aqueous reaction In(OH)2(H2O)-OSi(OH)3 + F⁻ (In–O cleavage, In silicate cluster model), 3 extra explicit H2O, [etchant] = 1 M, incoming ligand coordinates to the metal first
functional: LC-ωPBE-D3(BJ)/SMD//B3LYP-D4
remark: this method missed its lab check; the change with temperature is unreliable; the metal has fewer neighbors than in many solids, so may react far more easily than its film; the metal may hold too few waters; ωB97M-V's barriers on metals are below measured ones; forms with a further bridge, which can be much lower, were left out
log10 k (Eyring, per bond, k in s⁻¹, 80 °C, 1 M etchant): 8.1

breaking of the Si–N bond by aqueous HF in a Si(OSiH3)(NH2)2-NHSiH3 cluster representing silicon oxynitride, extra explicit waters: 3, etchant: 1 M, mechanism: associative
functional: r2SCAN-D4/SMD//B3LYP-D4
remark: this method missed its lab check; the change with temperature is unreliable; probably overstates the barrier, as another protonated group would leave first; ωB97M-V's Si-N barriers are far below those from measured etch rates
log10 k (Eyring, per bond, k in s⁻¹, 80 °C, 1 M etchant): 4.1

the aqueous oxidation of the Si-H bond of SiH3-H by H2O2, 3 further explicit waters, etchant at 1 mol/L, one-step oxidation
functional: r2SCAN-D4/SMD//B3LYP-D4
remark: this method missed its lab check; the change with temperature is unreliable
log10 k (Eyring, per bond, k in s⁻¹, 80 °C, 1 M etchant): -3.0

aq. HO2⁻ oxidation of GeF3-SiH3 (Ge-Si bond, cluster model for SiGe), 3 extra explicit H2O, [etchant] = 1 M, multistep oxidation pathway
functional: PBE0-D3(BJ)/SMD//B3LYP-D4
remark: this method missed its lab check; the change with temperature is unreliable; ωB97M-V's barriers for Ge and SiGe are far above those from measured etch rates
log10 k (Eyring, per bond, k in s⁻¹, 80 °C, 1 M etchant): 4.5

the aqueous cleavage of the Si-H bond of Si(OH)-H on an edge of a ten-atom cage cut from silicon and capped with H, as on a (100) face (a cluster model of silicon) by F⁻, 3 further explicit waters, etchant at 1 mol/L, associative path
functional: ωB97M-V/C-PCM//B3LYP-D4
remark: this method missed its lab check; the change with temperature is unreliable
log10 k (Eyring, per bond, k in s⁻¹, 80 °C, 1 M etchant): -0.8

Si–Cl cleavage step in the wet etching of SiO2 containing residual Cl by aqueous OH⁻ (cluster model Si(OSiH3)2(OH)-Cl), microsolvated by 3 additional H2O, c(etchant) = 1 mol/L, direct path without an adduct
functional: LC-ωPBE-D3(BJ)/SMD//B3LYP-D4
remark: this method missed its lab check; the change with temperature is unreliable
log10 k (Eyring, per bond, k in s⁻¹, 80 °C, 1 M etchant): 4.8

the aqueous cleavage of the Si-C bond of SiF-CH2 at a corner of the cage Si4(CH2)6, whose other corners bear H (a cluster model of SiC) by OH⁻, 3 further explicit waters, etchant at 1 mol/L, associative path
functional: r2SCAN-D4/SMD//B3LYP-D4
remark: this method missed its lab check; the change with temperature is unreliable
log10 k (Eyring, per bond, k in s⁻¹, 80 °C, 1 M etchant): -5.8

GeH2(SiH3)-H + H2O (aqueous Ge-H cleavage, SiGe cluster model), neat H₂O, direct path not via an adduct, 3 added explicit H₂O
functional: LC-ωPBE-D3(BJ)/SMD//B3LYP-D4
remark: this method missed its lab check; the change with temperature is unreliable; ωB97M-V's barriers for Ge and SiGe are far above those from measured etch rates
log10(k_Eyring/s⁻¹) per bond at 80 °C in pure water: -16.5
log10(k_Eyring/s⁻¹) per bond at 160 °C in pure water: -12.6

NH3-facilitated splitting of the Si–N linkage of Si(NH2)2F-NHSiH3 (a molecular model of silicon nitride) by water in aqueous media, extra explicit waters: 3, etchant: 1 M, mechanism: associative
functional: LC-ωPBE-D3(BJ)/SMD//B3LYP-D4
remark: this method missed its lab check; the change with temperature is unreliable; probably overstates the barrier, as another protonated group would leave first; another path, with a much lower barrier, may be taken instead; ωB97M-V's Si-N barriers are far below those from measured etch rates
log10 k (Eyring, per bond, k in s⁻¹, 80 °C, 1 M etchant): 3.8

the aqueous cleavage of the Ge-O bond of GeCl3-OGeH3 (a cluster model of GeO2) by HF, 3 further explicit waters, etchant at 1 mol/L, associative path
functional: r2SCAN-D4/SMD//B3LYP-D4
remark: this method missed its lab check; the change with temperature is unreliable
log10 k (Eyring, per bond, k in s⁻¹, 80 °C, 1 M etchant): 5.9

the aqueous cleavage of the Si-N bond of Si(NH2)2F-NHSiH3 (a cluster model of silicon nitride) by HF2⁻, 2 further explicit waters, etchant at 1 mol/L, associative path
functional: LC-ωPBE-D3(BJ)/SMD//B3LYP-D4
remark: this method missed its lab check; the change with temperature is unreliable; probably overstates the barrier, as another protonated group would leave first; ωB97M-V's Si-N barriers are far below those from measured etch rates
log10 k (Eyring, per bond, k in s⁻¹, 80 °C, 1 M etchant): 3.7

the aqueous cleavage of the Si-O bond of SiF3-OSi(CH3)3 (a cluster model of a silylated oxide or low-k film) by H3PO4, 3 further explicit waters, etchant at 1 mol/L, associative path
functional: PBE0-D3(BJ)/SMD//B3LYP-D4
remark: this method missed its lab check; the change with temperature is unreliable
log10 k (Eyring, per bond, k in s⁻¹, 80 °C, 1 M etchant): 2.8
log10 k (Eyring, per bond, k in s⁻¹, 160 °C, 1 M etchant): 2.5

OH⁻ attack on a Si(OH)2F-OSiH3 cluster representing SiO2 with Si–O bond rupture in aqueous medium, extra explicit waters: 2, etchant: 1 M, mechanism: associative
functional: ωB97M-V/C-PCM//B3LYP-D4
remark: this method missed its lab check; the change with temperature is unreliable
log10 k (Eyring, per bond, k in s⁻¹, 80 °C, 1 M etchant): 5.1

aqueous cleavage of the Ga-O bond of [Ga(OH)3-OSi(OH)3]⁻ (a cluster model of a silicate of Ga) by acid hydrolysis with H3O⁺, reactants plus 3 explicit H2O, etchant conc. 1 M, hydrolysis route
functional: PBE0-D3(BJ)/SMD//B3LYP-D4
remark: this method missed its lab check; the change with temperature is unreliable; the metal has fewer neighbors than in many solids, so may react far more easily than its film; the metal may hold too few waters; ωB97M-V's barriers on metals are below measured ones; forms with a further bridge, which can be much lower, were left out
log10 k (Eyring, per bond, k in s⁻¹, 80 °C, 1 M etchant): 7.5
log10 k (Eyring, per bond, k in s⁻¹, 160 °C, 1 M etchant): 8.5

aqueous etch step in which water, assisted by H3PO4, cleaves the Si-Si bond of the Si cluster model Si(OH)3-SiH3, extra explicit waters: 3, etchant: 1 M, mechanism: associative
functional: ωB97M-V/C-PCM//B3LYP-D4
remark: this method missed its lab check; the change with temperature is unreliable
log10 k (Eyring, per bond, k in s⁻¹, 80 °C, 1 M etchant): -4.1
log10 k (Eyring, per bond, k in s⁻¹, 160 °C, 1 M etchant): -2.8

reaction Si(OSiH3)2F-OSiH3 + HF + CH3COOH (aq, Si-O cleavage, SiO2 cluster model), reactants plus 3 explicit H2O, preformed etchant complex conc. 1 M, associative mechanism
functional: LC-ωPBE-D3(BJ)/SMD//B3LYP-D4
remark: this method missed its lab check; the change with temperature is unreliable
log10 of the Eyring rate constant per bond (s⁻¹) at 80 °C and 1 M preassociated etchant: 4.0

the aqueous oxidation of the Si-H bond of Si(GeH3)3-H (a cluster model of SiGe) by peracetic acid, 3 further explicit waters, etchant at 1 mol/L, one-step oxidation
functional: LC-ωPBE-D3(BJ)/SMD//B3LYP-D4
remark: this method missed its lab check; the change with temperature is unreliable; B3LYP-D4 and ωB97M-V disagree, so the saddle may be misplaced
log10 k (Eyring, per bond, k in s⁻¹, 80 °C, 1 M etchant): -12.3

reaction Si(SiH3)F2-SiH3 + HF (Si-Si cleavage, aqueous, Si cluster model), extra explicit waters: 4, etchant: 1 M, mechanism: associative
functional: PBE0-D3(BJ)/SMD//B3LYP-D4
remark: this method missed its lab check; the change with temperature is unreliable
log10 k (Eyring, per bond, k in s⁻¹, 80 °C, 1 M etchant): 0.5

aqueous cleavage of the Si-H bond of Si(SiH3)(NH2)(OH)-H (a cluster model of silicon with nitrogen) by OH⁻, extra explicit waters: 3, etchant: 1 M, mechanism: associative
functional: r2SCAN-D4/SMD//B3LYP-D4
remark: this method missed its lab check; the change with temperature is unreliable
log10 k (Eyring, per bond, k in s⁻¹, 80 °C, 1 M etchant): 5.6

the aqueous cleavage of the Si-O bond of Si(OSiH3)F2-OSiH3 (a cluster model of SiO2) by HF with H3O⁺, 3 further explicit waters, etchant at 1 mol/L, its parts already together, associative path
functional: LC-ωPBE-D3(BJ)/SMD//B3LYP-D4
remark: this method missed its lab check; the change with temperature is unreliable
log10 of the Eyring rate constant per bond (s⁻¹) at 80 °C and 1 M preassociated etchant: 3.4

aqueous cleavage of the Si-H bond of Si(AsH2)(SiH3)(OH)-H (a cluster model of silicon with arsenic) by water, associative pathway in pure water, 3 extra explicit H2O
functional: LC-ωPBE-D3(BJ)/SMD//B3LYP-D4
remark: this method missed its lab check; the change with temperature is unreliable
log10(k_Eyring/s⁻¹) per bond at 80 °C in pure water: -3.2
log10(k_Eyring/s⁻¹) per bond at 160 °C in pure water: -1.8

aqueous cleavage of the Si-C bond of Si(OH)3-C2H5 (a cluster model of a low-k film, as made or after a plasma) by water, 3 further explicit waters, in pure water, dissociative path
functional: LC-ωPBE-D3(BJ)/SMD//B3LYP-D4
remark: this method missed its lab check; the change with temperature is unreliable
log10(k_Eyring/s⁻¹) per bond at 80 °C in pure water: -18.9
log10(k_Eyring/s⁻¹) per bond at 160 °C in pure water: -14.7

the aqueous cleavage of the Si-N bond of Si(NH2)2(OH)-N(SiH3)2 (a cluster model of silicon nitride) by acid hydrolysis with H3O⁺, 3 further explicit waters, etchant at 1 mol/L, associative path
functional: PBE0-D3(BJ)/SMD//B3LYP-D4
remark: this method missed its lab check; the change with temperature is unreliable; probably overstates the barrier, as another protonated group would leave first; ωB97M-V's Si-N barriers are far below those from measured etch rates
log10 k (Eyring, per bond, k in s⁻¹, 80 °C, 1 M etchant): 2.3
log10 k (Eyring, per bond, k in s⁻¹, 160 °C, 1 M etchant): 3.9

Si–O bond hydrolysis of the low-k SiCOH model cluster Si(CH3)(OH)2-OSiH3 in liquid water, associative pathway in pure water, 3 extra explicit H2O
functional: r2SCAN-D4/SMD//B3LYP-D4
remark: this method missed its lab check; the change with temperature is unreliable
log10(k_Eyring/s⁻¹) per bond at 80 °C in pure water: -2.6
log10(k_Eyring/s⁻¹) per bond at 160 °C in pure water: -1.6

aqueous cleavage of the Si-Sb bond of SiH2(OH)-SbH2 (a cluster model of antimony-doped silicon) by water, neat H₂O, direct path not via an adduct, 3 added explicit H₂O
functional: DLPNO-CCSD(T)/CBS//B3LYP-D4 plus ωB97M-V/SMD solvation
remark: this method missed its lab check; the change with temperature is unreliable
log10(k_Eyring/s⁻¹) per bond at 80 °C in pure water: 1.4
log10(k_Eyring/s⁻¹) per bond at 160 °C in pure water: 2.2

aqueous cleavage of the Si-O bond of Si(OSi(OH)3)(OH)2-OSi(OH)3 (a cluster model of SiO2) by OH⁻, extra explicit waters: 3, etchant: 1 M, mechanism: associative
functional: r2SCAN-D4/SMD//B3LYP-D4
remark: this method missed its lab check; the change with temperature is unreliable
log10 k (Eyring, per bond, k in s⁻¹, 80 °C, 1 M etchant): 4.2

the aqueous oxidation of the Si-Si bond of SiF3-Si(SiH3)3 (a cluster model of silicon) by H2O2, 3 further explicit waters, etchant at 1 mol/L, multistep oxidation
functional: ωB97M-V/C-PCM//B3LYP-D4
remark: this method missed its lab check; the change with temperature is unreliable
log10 k (Eyring, per bond, k in s⁻¹, 80 °C, 1 M etchant): 1.2

aqueous cleavage of the Si-N bond of SiH2(NH2)-NHSiH3 (a cluster model of hydrogen-rich nitride or polysilazane) by F⁻, extra explicit waters: 3, etchant: 1 M, mechanism: associative
functional: PBE0-D3(BJ)/SMD//B3LYP-D4
remark: this method missed its lab check; the change with temperature is unreliable; ωB97M-V's Si-N barriers are far below those from measured etch rates
log10 k (Eyring, per bond, k in s⁻¹, 80 °C, 1 M etchant): 0.5

splitting of Zr(OH)2F-OZr(OH)3 (ZrO2 model cluster) at the Zr–O bond by H2O2 (its O–O bond remaining unbroken) under aqueous conditions, 3 extra explicit H2O, [etchant] = 1 M, incoming ligand coordinates to the metal first
functional: LC-ωPBE-D3(BJ)/SMD//B3LYP-D4
remark: this method missed its lab check; the change with temperature is unreliable; a lower path may exist; the metal has fewer neighbors than in many solids, so may react far more easily than its film; the metal may hold too few waters; ωB97M-V's barriers on metals are below measured ones; forms with a further bridge, which can be much lower, were left out
log10 k (Eyring, per bond, k in s⁻¹, 80 °C, 1 M etchant): -1.6

reaction Si(OH)3-SiH3 + HF (Si-Si cleavage, aqueous, Si cluster model), no further explicit waters, etchant at 1 mol/L, direct path with no adduct
functional: LC-ωPBE-D3(BJ)/SMD//B3LYP-D4
remark: this method missed its lab check; the change with temperature is unreliable
log10 k (Eyring, per bond, k in s⁻¹, 80 °C, 1 M etchant): -12.6

aqueous oxidation of the Si-Si bond of SiF-Si under the dimer of a nine-atom cage cut from Si(100) and capped with H (a cluster model of silicon) by H2O2, 3 extra explicit H2O, [etchant] = 1 M, multistep oxidation pathway
functional: PBE0-D3(BJ)/SMD//B3LYP-D4
remark: this method missed its lab check; the change with temperature is unreliable
log10 k (Eyring, per bond, k in s⁻¹, 80 °C, 1 M etchant): 0.8

the aqueous cleavage of the Ga-N bond of Ga(OH)2(H2O)-NHGa(OH)2(H2O) (a cluster model of GaN) by HF2⁻, 3 further explicit waters, etchant at 1 mol/L, a path on which the metal first binds the new group
functional: LC-ωPBE-D3(BJ)/SMD//B3LYP-D4
remark: this method missed its lab check; the change with temperature is unreliable; the metal has fewer neighbors than in many solids, so may react far more easily than its film; the metal may hold too few waters; ωB97M-V's barriers on metals are below measured ones; forms with a further bridge, which can be much lower, were left out
log10 k (Eyring, per bond, k in s⁻¹, 80 °C, 1 M etchant): 3.5